Simulation summary

clean c-TaN(100) with a distorted structure, surface Ta atom (bonded to 5 N, and to O of the adsorbate; 0.5 Å below the adsorbate-free surface's top heavy atom) beside reacted H2O (split into OH (on Ta) and H (on N)), adsorbate coverage of 0.65 per nm²; RPBE ΔSCF on r2SCAN+rVV10 geometries (remark: its lab check passed, but had no case like this; the thin slab distorts; the surface is metastable, as it has a lower form; the slab is probably too thin, so it may be 0.4 eV off; other products may be lower); Ta 4f7/2 relative binding energy (substrate line set to zero): 0.36 eV